Relaxed structures from a DFT study of P on Ge's site next to Sb on Ge's site in Ge (Fd-3m)

They can include metastable forms and reference structures, such as a clean host or a free molecule. Learned potentials proposed many of the starting structures, and made any amorphous part.

A periodic cell (Ge254PSb, charge +2), relaxed in HSE06:
256
Lattice="-11.372 11.372 11.372 11.372 -11.372 11.372 11.372 11.372 -11.372" pbc="T T T"
Ge 12.795 7.107 -7.108
Ge 9.96 9.947 -7.104
Ge 7.144 12.812 -7.06
Ge 8.533 5.681 -5.682
Ge 5.697 8.519 -5.676
Ge 11.378 8.525 -5.681
Ge 8.553 11.36 -5.661
Ge 5.685 14.215 -5.662
Ge 7.104 4.264 -4.265
Ge 12.8 4.274 -4.259
Ge 4.261 7.103 -4.26
Ge 9.95 7.108 -4.264
Ge 15.629 7.105 -4.262
Ge 7.109 9.949 -4.255
Ge 4.264 12.794 -4.246
Ge 2.847 2.844 -2.844
Ge 5.687 5.685 -2.841
Ge 11.37 5.685 -2.841
Ge 2.846 8.53 -2.84
Ge 8.533 8.525 -2.837
Ge 5.689 11.369 -2.833
Ge 2.839 14.219 -2.833
Ge 1.429 1.421 -1.423
Ge 4.265 4.264 -1.421
Ge 9.939 4.27 -1.426
Ge 15.643 4.279 -1.435
Ge 1.425 7.109 -1.419
Ge 7.104 7.108 -1.421
Ge 12.8 7.103 -1.43
Ge 4.263 9.95 -1.417
Ge 9.956 9.947 -1.421
Ge 1.42 12.793 -1.417
Ge 7.11 12.793 -1.416
Ge 4.263 15.64 -1.416
P 17.131 2.917 -0.074
Ge 2.846 0.001 0.002
Ge 19.908 0.01 0.022
Ge 0.014 2.846 -0.002
Ge 5.684 2.842 0.001
Ge 11.348 2.843 0.001
Ge 2.847 5.687 -0.001
Ge 8.522 5.688 0.002
Ge 14.224 5.694 0.022
Ge 5.685 8.529 0.002
Ge 11.379 8.524 0.004
Ge 2.839 11.369 0.001
Ge 8.533 11.368 0.002
Ge -0.001 14.215 0.002
Ge 5.684 14.214 0.001
Ge 2.839 17.063 0.002
Ge -0.006 19.909 0.004
Ge 1.427 -1.423 1.421
Ge 7.103 -1.422 1.422
Ge 12.77 -1.444 1.446
Ge -1.395 1.42 1.424
Ge 4.266 1.42 1.424
Ge 9.932 1.422 1.422
Sb 15.651 1.436 1.407
Ge 1.429 4.266 1.423
Ge 7.102 4.268 1.423
Ge 12.746 4.301 1.404
Ge -1.425 7.105 1.428
Ge 4.265 7.108 1.422
Ge 9.937 7.12 1.419
Ge 1.417 9.947 1.422
Ge 7.105 9.953 1.42
Ge -1.422 12.795 1.422
Ge 4.262 12.792 1.42
Ge 1.424 15.634 1.42
Ge -1.41 18.467 1.419
Ge 2.846 -2.845 2.845
Ge 8.526 -2.842 2.84
Ge 5.684 -0.003 2.846
Ge 11.353 0.003 2.841
Ge 2.846 2.841 2.842
Ge 8.519 2.847 2.846
Ge 19.908 2.821 2.833
Ge 0.003 5.685 2.839
Ge 5.684 5.691 2.847
Ge 17.035 5.694 2.833
Ge 2.841 8.527 2.84
Ge 8.521 8.537 2.846
Ge -0.003 11.371 2.84
Ge 5.683 11.373 2.839
Ge -2.839 14.214 2.847
Ge 2.843 14.213 2.839
Ge 0.008 17.051 2.846
Ge 17.184 -0.097 2.941
Ge 0.013 -0.007 2.851
Ge 14.118 2.968 2.94
Ge 11.347 5.711 2.855
Ge -2.819 19.876 2.855
Ge 12.788 -4.271 4.269
Ge 4.263 -1.425 4.268
Ge 9.943 -1.426 4.269
Ge 15.612 -1.444 4.287
Ge 1.427 1.422 4.267
Ge 7.103 1.421 4.266
Ge 12.77 1.398 4.287
Ge -1.427 4.274 4.257
Ge 4.266 4.262 4.262
Ge 9.94 4.267 4.267
Ge 15.653 4.301 4.312
Ge -4.256 7.103 4.257
Ge 1.422 7.107 4.263
Ge 7.106 7.114 4.269
Ge 12.789 7.118 4.268
Ge 4.265 9.949 4.259
Ge -1.423 9.952 4.263
Ge 9.949 9.953 4.264
Ge 1.419 12.794 4.259
Ge 7.108 12.793 4.257
Ge -1.416 15.636 4.269
Ge 4.263 15.638 4.257
Ge -4.263 18.47 4.267
Ge 5.689 -2.846 5.69
Ge 11.373 -2.841 5.685
Ge 2.846 -0.001 5.688
Ge 8.526 0.003 5.685
Ge 14.217 0.003 5.705
Ge -0.006 2.839 5.678
Ge 5.684 2.843 5.686
Ge 11.361 2.855 5.696
Ge -2.845 5.685 5.687
Ge 2.84 5.679 5.678
Ge 8.523 5.69 5.691
Ge 14.202 5.711 5.711
Ge -0.005 8.525 5.68
Ge 5.681 8.537 5.691
Ge 11.367 8.536 5.691
Ge -2.851 11.37 5.678
Ge 2.835 11.365 5.673
Ge 8.527 11.376 5.682
Ge -5.686 14.214 5.686
Ge 0.007 14.211 5.691
Ge 5.688 14.217 5.672
Ge 2.847 17.057 5.682
Ge 9.951 -4.263 7.106
Ge 1.423 -1.42 7.108
Ge 7.105 -1.418 7.107
Ge 12.788 -1.426 7.114
Ge -1.41 1.425 7.121
Ge 4.264 1.423 7.107
Ge 9.946 1.419 7.112
Ge -4.26 4.27 7.119
Ge 1.417 4.264 7.101
Ge 7.106 4.262 7.107
Ge 12.791 4.267 7.117
Ge -7.105 7.12 7.121
Ge -1.422 7.108 7.107
Ge 4.267 7.095 7.096
Ge 9.95 7.108 7.108
Ge -4.266 9.947 7.101
Ge 1.417 9.947 7.098
Ge 7.116 9.958 7.113
Ge -7.107 12.793 7.107
Ge -1.435 12.796 7.096
Ge 4.262 12.792 7.081
Ge 9.947 12.787 7.11
Ge 8.539 -8.496 8.519
Ge 5.719 -5.675 8.519
Ge 11.383 -5.678 8.521
Ge 2.847 -2.839 8.531
Ge 8.536 -2.831 8.521
Ge 0.008 -0.002 8.536
Ge 5.686 0.004 8.528
Ge 11.372 0.003 8.532
Ge -2.842 2.841 8.535
Ge 2.838 2.842 8.525
Ge 8.527 2.845 8.531
Ge -5.689 5.688 8.535
Ge -0.005 5.681 8.525
Ge 5.683 5.68 8.527
Ge 11.367 5.69 8.535
Ge -8.532 8.537 8.536
Ge -2.849 8.525 8.525
Ge 2.83 8.504 8.505
Ge 8.527 8.528 8.531
Ge -5.688 11.368 8.525
Ge -0.025 11.36 8.505
Ge 5.663 11.382 8.521
Ge -2.849 14.213 8.527
Ge 2.852 14.193 8.521
Ge 9.972 -7.103 9.946
Ge 7.111 -4.242 9.947
Ge 4.263 -1.413 9.949
Ge 4.263 4.26 9.947
Ge 1.419 7.098 9.948
Ge 7.112 7.097 9.945
Ge -1.431 9.949 9.949
Ge 4.281 9.904 9.914
Ge 9.945 9.958 9.942
Ge -4.27 12.793 9.948
Ge 1.374 12.811 9.914
Ge 7.121 12.801 9.937
Ge 9.951 -1.418 9.953
Ge 1.424 1.424 9.953
Ge 7.106 1.423 9.951
Ge -1.422 4.264 9.953
Ge 9.95 4.262 9.951
Ge -4.265 7.108 9.953
Ge 12.789 7.114 9.951
Ge -7.106 9.953 9.953
Ge 2.745 11.275 11.246
Ge 8.539 -5.675 11.339
Ge 5.688 -2.829 11.37
Ge 11.368 -2.846 11.369
Ge 2.843 0.004 11.374
Ge 8.529 0.004 11.371
Ge -0.001 2.842 11.372
Ge 5.684 2.842 11.373
Ge -2.845 5.685 11.371
Ge 2.839 5.677 11.368
Ge 8.53 5.68 11.375
Ge -5.688 8.529 11.372
Ge -0.011 8.519 11.361
Ge 5.685 8.505 11.373
Ge -2.853 11.369 11.368
Ge 7.121 -7.093 12.786
Ge 4.262 -4.238 12.796
Ge 1.419 -1.415 12.793
Ge 7.108 -1.413 12.795
Ge -1.422 1.422 12.793
Ge 4.262 1.423 12.796
Ge -4.266 4.264 12.793
Ge 1.42 4.261 12.794
Ge 7.11 4.26 12.795
Ge -7.108 7.108 12.793
Ge -1.426 7.103 12.797
Ge 4.264 7.089 12.794
Ge 7.143 9.904 12.776
Ge 2.835 -2.829 14.223
Ge 8.527 -2.839 14.211
Ge -0.003 0.003 14.217
Ge 5.683 0.004 14.215
Ge -2.843 2.844 14.211
Ge 2.839 2.842 14.218
Ge -5.686 5.687 14.211
Ge 0 5.684 14.212
Ge 5.689 5.677 14.218
Ge 2.845 8.511 14.213
Ge 4.265 -1.415 15.639
Ge 1.417 1.421 15.641
Ge 7.104 1.423 15.634
Ge -1.421 4.263 15.633
Ge 4.263 4.26 15.638
Ge -4.267 7.109 15.633
Ge -2.835 5.694 17.047
Ge 5.681 -2.848 17.051
Ge 2.841 0.003 17.061
Ge -0.004 2.847 17.062
Ge 2.846 5.684 17.057
Ge 1.422 -1.419 18.48
Ge -4.261 4.269 18.458
Ge 1.425 4.263 18.479
Ge 0.003 0.004 19.903

A periodic cell (Ge254PSb), relaxed in HSE06:
256
Lattice="-11.372 11.372 11.372 11.372 -11.372 11.372 11.372 11.372 -11.372" pbc="T T T"
Ge 9.982 12.758 -9.915
Ge 8.532 8.529 -8.522
Ge 11.366 11.322 -8.479
Ge 9.952 9.907 -7.064
Ge 7.13 12.794 -7.128
Ge 8.528 5.685 -5.686
Ge 5.688 8.53 -5.687
Ge 11.374 8.5 -5.657
Ge 8.532 11.366 -5.685
Ge 5.701 14.212 -5.697
Ge 7.107 4.263 -4.264
Ge 12.791 4.262 -4.264
Ge 4.266 7.109 -4.266
Ge 15.624 7.115 -4.272
Ge 12.792 9.948 -4.259
Ge 7.105 9.953 -4.263
Ge 4.272 12.793 -4.271
Ge 9.949 12.792 -4.265
Ge 9.948 7.089 -4.246
Ge 17.038 5.695 -2.852
Ge 8.528 2.842 -2.842
Ge 5.688 5.687 -2.844
Ge 11.371 5.674 -2.831
Ge 2.847 8.536 -2.848
Ge 8.528 8.529 -2.842
Ge 5.685 11.371 -2.84
Ge 11.37 11.372 -2.842
Ge 2.848 14.215 -2.848
Ge 4.275 4.263 -1.419
Ge 9.949 4.258 -1.415
Ge 15.63 4.267 -1.423
Ge 7.107 7.107 -1.42
Ge 12.791 7.107 -1.419
Ge 4.265 9.95 -1.418
Ge 9.949 9.95 -1.42
Ge 1.424 12.794 -1.424
Ge 7.108 12.793 -1.421
Ge 4.265 15.636 -1.422
Ge 1.423 18.48 -1.423
Ge 8.53 0 -0.002
Ge 14.216 0.002 -0.001
Ge 5.688 2.834 0.009
Ge 11.373 2.841 0.002
Ge 17.056 2.847 -0.004
Ge 2.818 5.67 -0.029
Ge 8.528 5.685 0.002
Ge 14.212 5.688 0.002
Ge 5.675 8.514 0.003
Ge 11.371 8.53 0.002
Ge 2.841 11.371 -0.001
Ge 8.524 11.367 0
Ge 0.002 14.214 0.002
Ge 5.685 14.213 -0.001
Ge 2.843 17.057 -0.002
Ge 0.009 19.899 0.009
P 0.713 2.13 0.713
Ge 1.429 -1.421 1.429
Ge 12.794 -1.419 1.419
Ge 18.502 -1.4 1.422
Ge 4.264 1.414 1.429
Ge 9.949 1.423 1.42
Ge 15.637 1.424 1.419
Ge 7.106 4.266 1.423
Ge 12.792 4.267 1.424
Ge 4.243 7.085 1.422
Ge 9.95 7.107 1.422
Ge 1.418 9.95 1.419
Ge 7.1 9.943 1.422
Ge -1.424 12.794 1.424
Ge 4.262 12.792 1.42
Ge 9.948 12.791 1.421
Ge 1.419 15.638 1.42
Ge -1.423 18.481 1.423
Ge 4.267 18.475 1.42
Ge 1.457 4.233 1.457
Ge 8.532 -2.84 2.839
Ge 14.218 -2.838 2.84
Ge 5.693 -0.001 2.844
Ge 11.373 0.006 2.837
Ge 17.063 0.005 2.838
Ge 8.53 2.845 2.843
Ge 14.216 2.845 2.842
Ge -0.029 5.67 2.819
Ge 5.686 5.683 2.85
Ge 11.372 5.691 2.848
Ge 17.05 5.691 2.848
Ge -2.849 8.536 2.848
Ge 2.838 8.524 2.838
Ge 8.531 8.53 2.844
Ge -0.002 11.371 2.842
Ge 5.681 11.368 2.84
Ge -2.848 14.215 2.848
Ge 2.837 14.214 2.837
Ge 8.527 14.213 2.841
Ge -0.002 17.057 2.843
Ge 5.683 17.054 2.839
Ge 2.844 19.894 2.844
Ge 2.893 2.849 2.893
Ge 1.421 7.085 4.244
Ge 12.795 -4.26 4.26
Ge 4.262 -1.42 4.263
Ge 9.952 -1.412 4.255
Ge 15.641 -1.419 4.262
Ge 1.429 1.414 4.264
Ge 7.112 1.423 4.267
Ge 12.794 1.424 4.262
Ge -1.42 4.263 4.276
Ge 4.307 4.263 4.308
Ge 9.951 4.266 4.265
Ge 15.637 4.262 4.266
Ge -4.266 7.109 4.266
Ge 7.109 7.11 4.262
Ge 12.794 7.114 4.273
Ge -1.419 9.95 4.266
Ge 4.262 9.945 4.262
Ge 9.953 9.949 4.265
Ge -4.272 12.793 4.273
Ge 1.419 12.793 4.262
Ge 7.102 12.792 4.26
Ge -1.423 15.636 4.265
Ge 4.254 15.635 4.255
Ge 1.42 18.475 4.267
Ge 14.219 -5.681 5.679
Ge 5.682 -2.839 5.683
Ge 11.374 -2.827 5.67
Ge 2.844 -0.001 5.693
Ge 8.532 0.004 5.684
Ge 14.218 0.003 5.681
Ge 0.009 2.834 5.688
Ge 5.715 2.841 5.715
Ge 11.373 2.844 5.686
Ge -2.845 5.687 5.688
Ge 2.849 5.683 5.687
Ge 8.53 5.687 5.686
Ge 14.215 5.683 5.686
Ge -5.687 8.53 5.688
Ge 0.003 8.514 5.675
Ge 5.685 8.527 5.685
Ge 11.375 8.54 5.701
Ge -2.841 11.371 5.686
Ge 2.839 11.368 5.681
Ge 8.523 11.367 5.679
Ge -5.697 14.212 5.701
Ge -0.001 14.214 5.686
Ge 5.669 14.213 5.67
Ge 2.838 17.054 5.684
Ge 12.784 -7.087 7.096
Ge 9.926 -4.23 7.073
Ge 7.1 -1.409 7.1
Ge 12.795 -1.417 7.103
Ge 4.267 1.423 7.113
Ge 9.953 1.424 7.108
Ge -4.264 4.263 7.107
Ge 1.423 4.266 7.107
Ge 7.126 4.267 7.126
Ge 12.794 4.265 7.108
Ge -1.421 7.107 7.107
Ge 4.262 7.11 7.109
Ge 9.951 7.108 7.108
Ge 15.634 7.106 7.105
Ge 1.422 9.943 7.101
Ge 7.106 9.949 7.106
Ge -4.263 9.953 7.105
Ge -7.129 12.794 7.13
Ge -1.422 12.793 7.108
Ge 4.259 12.792 7.103
Ge 9.93 12.803 7.096
Ge 7.072 15.661 7.073
Ge 14.19 -8.5 8.545
Ge 11.361 -5.626 8.47
Ge 2.839 -2.84 8.533
Ge 8.52 -2.823 8.52
Ge 5.683 0.004 8.533
Ge 11.374 0.002 8.527
Ge -2.842 2.842 8.529
Ge 2.843 2.845 8.53
Ge 8.54 2.843 8.541
Ge -5.686 5.685 8.528
Ge 0.001 5.685 8.529
Ge 5.686 5.687 8.53
Ge 11.373 5.686 8.53
Ge -8.523 8.529 8.532
Ge -2.842 8.529 8.528
Ge 2.844 8.53 8.532
Ge 8.527 8.527 8.528
Ge -5.686 11.366 8.532
Ge 0 11.367 8.524
Ge 5.678 11.367 8.524
Ge 11.343 11.397 8.545
Ge 2.84 14.213 8.527
Ge 8.469 14.226 8.47
Ge 12.784 -4.253 9.93
Ge 7.072 -4.23 9.926
Ge 9.948 -1.416 9.949
Ge 1.419 1.423 9.949
Ge -1.415 4.258 9.95
Ge -4.246 7.089 9.948
Ge -1.421 9.95 9.95
Ge -4.266 12.792 9.949
Ge 1.42 12.791 9.948
Ge 7.096 12.803 9.93
Ge 4.254 -1.412 9.952
Ge 7.108 1.424 9.953
Ge 4.265 4.266 9.952
Ge 9.957 4.266 9.957
Ge 1.422 7.107 9.951
Ge 7.108 7.108 9.952
Ge -7.065 9.907 9.953
Ge 4.265 9.95 9.954
Ge 9.952 9.939 9.953
Ge -9.915 12.758 9.982
Sb 10.105 -7.262 10.105
Ge 8.545 11.397 11.343
Ge 8.469 -5.627 11.362
Ge 5.669 -2.827 11.374
Ge 11.367 -2.841 11.368
Ge 2.837 0.006 11.373
Ge 8.527 0.002 11.374
Ge 0.002 2.841 11.373
Ge 5.685 2.844 11.374
Ge -2.832 5.674 11.372
Ge 2.848 5.691 11.372
Ge 8.53 5.686 11.374
Ge -5.657 8.5 11.375
Ge 0.001 8.53 11.371
Ge 5.701 8.54 11.375
Ge -8.479 11.322 11.367
Ge 7.096 -7.087 12.785
Ge 4.259 -4.26 12.796
Ge 9.93 -4.253 12.785
Ge 1.419 -1.419 12.795
Ge 7.102 -1.417 12.796
Ge 4.262 1.424 12.795
Ge -4.264 4.262 12.792
Ge 1.424 4.267 12.793
Ge 7.108 4.265 12.794
Ge -1.419 7.107 12.792
Ge 4.272 7.114 12.794
Ge -4.26 9.948 12.792
Ge 8.545 -8.5 14.191
Ge 2.839 -2.838 14.219
Ge -0.002 0.002 14.217
Ge 5.681 0.003 14.219
Ge 2.841 2.845 14.217
Ge 0.002 5.688 14.213
Ge 5.685 5.683 14.216
Ge 4.262 -1.419 15.642
Ge 1.418 1.424 15.638
Ge -1.424 4.267 15.631
Ge 4.265 4.262 15.637
Ge -4.272 7.115 15.624
Ge 7.105 7.106 15.634
Ge -2.852 5.695 17.039
Ge 2.838 0.005 17.063
Ge -0.005 2.847 17.057
Ge 1.421 -1.4 18.502

A periodic cell (Ge254PSb, charge +2), relaxed in r2SCAN:
256
Lattice="-11.352 11.352 11.352 11.352 -11.352 11.352 11.352 11.352 -11.352" pbc="T T T"
Ge 8.522 14.169 -8.523
Ge 12.772 7.095 -7.096
Ge 9.943 9.93 -7.091
Ge 7.132 12.788 -7.047
Ge 8.518 5.671 -5.672
Ge 5.687 8.503 -5.664
Ge 11.358 8.51 -5.671
Ge 8.539 11.34 -5.65
Ge 5.675 14.19 -5.652
Ge 7.092 4.257 -4.258
Ge 12.778 4.267 -4.252
Ge 4.254 7.09 -4.252
Ge 9.933 7.096 -4.257
Ge 15.602 7.094 -4.256
Ge 7.097 9.931 -4.247
Ge 4.256 12.771 -4.239
Ge 2.842 2.839 -2.839
Ge 5.677 5.674 -2.836
Ge 11.35 5.675 -2.837
Ge 2.841 8.515 -2.836
Ge 8.518 8.51 -2.832
Ge 5.679 11.349 -2.829
Ge 2.835 14.194 -2.829
Ge 1.426 1.418 -1.42
Ge 4.258 4.256 -1.418
Ge 9.922 4.263 -1.424
Ge 15.615 4.274 -1.436
Ge 1.422 7.096 -1.417
Ge 7.092 7.096 -1.419
Ge 12.778 7.091 -1.428
Ge 4.256 9.932 -1.415
Ge 9.939 9.929 -1.418
Ge 1.418 12.771 -1.415
Ge 7.098 12.77 -1.414
Ge 4.256 15.612 -1.414
P 17.107 2.918 -0.08
Ge 2.841 0.001 0.002
Ge 19.874 0.01 0.021
Ge 0.014 2.841 -0.002
Ge 5.675 2.837 0.001
Ge 11.328 2.838 0
Ge 2.842 5.677 -0.001
Ge 8.508 5.678 0.002
Ge 14.199 5.685 0.021
Ge 5.676 8.514 0.001
Ge 11.359 8.51 0.004
Ge 2.835 11.349 0.001
Ge 8.518 11.349 0.002
Ge -0.001 14.19 0.001
Ge 5.675 14.189 0.001
Ge 2.834 17.033 0.002
Ge -0.005 19.874 0.004
Ge 1.425 -1.421 1.418
Ge 7.09 -1.42 1.42
Ge 12.746 -1.443 1.443
Ge -1.393 1.417 1.421
Ge 4.258 1.417 1.421
Ge 9.914 1.419 1.419
Sb 15.619 1.43 1.408
Ge 1.427 4.259 1.42
Ge 7.09 4.26 1.42
Ge 12.723 4.295 1.402
Ge -1.421 7.094 1.426
Ge 4.258 7.096 1.419
Ge 9.919 7.108 1.416
Ge 1.415 9.93 1.42
Ge 7.092 9.936 1.417
Ge -1.419 12.772 1.419
Ge 4.255 12.769 1.417
Ge 1.422 15.607 1.417
Ge -1.407 18.434 1.416
Ge 2.841 -2.84 2.839
Ge 8.511 -2.837 2.835
Ge 0.013 -0.007 2.845
Ge 5.675 -0.003 2.841
Ge 11.333 0.003 2.836
Ge 2.841 2.836 2.837
Ge 8.504 2.842 2.841
Ge 0.004 5.675 2.834
Ge 5.674 5.681 2.842
Ge 17.006 5.685 2.829
Ge 2.836 8.512 2.835
Ge 8.506 8.523 2.84
Ge -0.003 11.351 2.835
Ge 5.673 11.353 2.834
Ge -2.834 14.189 2.842
Ge 2.838 14.188 2.834
Ge 0.008 17.021 2.84
Ge 17.155 -0.101 2.939
Ge 14.089 2.966 2.939
Ge 11.326 5.702 2.85
Ge -2.813 19.841 2.85
Ge -4.248 7.091 4.25
Ge 7.096 12.77 4.249
Ge 4.256 15.611 4.249
Ge 12.766 -4.264 4.262
Ge 4.256 -1.422 4.26
Ge 9.926 -1.423 4.262
Ge 15.585 -1.443 4.282
Ge 1.425 1.42 4.259
Ge 7.09 1.419 4.258
Ge 12.746 1.395 4.282
Ge -1.424 4.267 4.25
Ge 4.258 4.255 4.254
Ge 9.923 4.26 4.259
Ge 15.625 4.295 4.305
Ge 1.42 7.095 4.255
Ge 7.094 7.102 4.261
Ge 12.767 7.105 4.261
Ge -1.42 9.934 4.255
Ge 4.257 9.931 4.251
Ge 9.932 9.935 4.256
Ge 1.417 12.772 4.251
Ge -1.413 15.609 4.261
Ge -4.255 18.437 4.259
Ge 5.679 -2.841 5.679
Ge 11.353 -2.836 5.675
Ge 2.841 -0.001 5.678
Ge 8.511 0.003 5.675
Ge 14.192 0.003 5.695
Ge -0.005 2.834 5.669
Ge 5.674 2.838 5.676
Ge 11.34 2.85 5.688
Ge -2.84 5.675 5.677
Ge 2.835 5.669 5.667
Ge 8.508 5.68 5.68
Ge 14.177 5.702 5.702
Ge -0.005 8.51 5.669
Ge 5.671 8.522 5.681
Ge 11.347 8.521 5.681
Ge -2.846 11.35 5.667
Ge 2.83 11.345 5.662
Ge 8.512 11.356 5.672
Ge -5.676 14.189 5.676
Ge 0.007 14.186 5.681
Ge 5.678 14.193 5.662
Ge 2.842 17.027 5.672
Ge 9.934 -4.255 7.093
Ge 1.42 -1.418 7.095
Ge 7.093 -1.415 7.094
Ge 12.766 -1.423 7.102
Ge -1.407 1.422 7.108
Ge 4.257 1.42 7.095
Ge 9.928 1.416 7.1
Ge -4.252 4.263 7.106
Ge 1.415 4.257 7.089
Ge 7.094 4.255 7.094
Ge 12.769 4.26 7.105
Ge -7.092 7.108 7.108
Ge -1.419 7.096 7.095
Ge 4.26 7.082 7.082
Ge 9.933 7.096 7.095
Ge -4.258 9.929 7.089
Ge 1.415 9.93 7.085
Ge 7.104 9.94 7.1
Ge -7.094 12.771 7.095
Ge -1.433 12.774 7.082
Ge 4.254 12.769 7.068
Ge 9.931 12.764 7.096
Ge 8.526 -8.481 8.502
Ge 5.708 -5.663 8.502
Ge 11.363 -5.668 8.506
Ge 2.842 -2.833 8.515
Ge 8.522 -2.826 8.506
Ge 0.008 -0.002 8.521
Ge 5.676 0.004 8.513
Ge 11.352 0.003 8.516
Ge -2.836 2.836 8.52
Ge 2.834 2.837 8.51
Ge 8.512 2.84 8.516
Ge -5.679 5.678 8.52
Ge -0.005 5.671 8.51
Ge 5.673 5.67 8.512
Ge 11.347 5.68 8.52
Ge -8.517 8.523 8.521
Ge -2.844 8.51 8.51
Ge 2.825 8.489 8.489
Ge 8.512 8.513 8.515
Ge -5.678 11.349 8.51
Ge -0.026 11.34 8.489
Ge 5.654 11.362 8.505
Ge -2.844 14.188 8.512
Ge 2.847 14.169 8.505
Ge 9.955 -7.09 9.929
Ge 7.099 -4.234 9.929
Ge 4.256 -1.411 9.932
Ge 9.934 -1.415 9.935
Ge 1.421 1.421 9.935
Ge 7.094 1.42 9.934
Ge -1.419 4.257 9.936
Ge 4.256 4.253 9.93
Ge 9.933 4.255 9.933
Ge -4.258 7.096 9.936
Ge 1.417 7.085 9.931
Ge 7.1 7.084 9.928
Ge 12.767 7.102 9.934
Ge -7.094 9.936 9.935
Ge -1.429 9.931 9.931
Ge 4.273 9.886 9.895
Ge 9.928 9.94 9.924
Ge -4.262 12.77 9.93
Ge 1.371 12.788 9.896
Ge 7.112 12.777 9.916
Ge 2.737 11.251 11.225
Ge 8.526 -5.663 11.319
Ge 5.678 -2.824 11.35
Ge 11.349 -2.84 11.348
Ge 2.835 5.667 11.348
Ge -0.012 8.503 11.34
Ge -2.848 11.349 11.348
Ge 2.838 0.004 11.354
Ge 8.514 0.004 11.351
Ge -0.001 2.837 11.352
Ge 5.675 2.837 11.353
Ge -2.84 5.674 11.35
Ge 8.516 5.67 11.354
Ge -5.678 8.514 11.352
Ge 5.675 8.49 11.352
Ge 7.112 -7.078 12.765
Ge 4.254 -4.23 12.773
Ge 1.417 -1.413 12.77
Ge 7.096 -1.411 12.772
Ge -1.419 1.419 12.77
Ge 4.255 1.421 12.773
Ge -4.258 4.256 12.77
Ge 1.418 4.253 12.772
Ge 7.098 4.253 12.772
Ge -7.095 7.096 12.77
Ge -1.424 7.09 12.774
Ge 4.256 7.077 12.771
Ge 7.132 9.886 12.754
Ge 2.83 -2.824 14.197
Ge 8.512 -2.833 14.186
Ge -0.003 0.004 14.191
Ge 5.673 0.004 14.189
Ge -2.838 2.839 14.186
Ge 2.835 2.837 14.193
Ge -5.676 5.677 14.186
Ge 0 5.674 14.187
Ge 5.679 5.667 14.193
Ge 2.84 8.495 14.188
Ge 4.257 -1.413 15.611
Ge 1.415 1.418 15.612
Ge 7.092 1.421 15.606
Ge -1.418 4.255 15.605
Ge 4.256 4.253 15.61
Ge -4.259 7.096 15.605
Ge 5.672 -2.842 17.021
Ge 2.836 0.004 17.03
Ge -0.003 2.842 17.031
Ge -2.83 5.684 17.016
Ge 2.841 5.674 17.027
Ge 1.42 -1.417 18.447
Ge -4.253 4.262 18.425
Ge 1.422 4.255 18.446
Ge 0.004 0.004 19.867
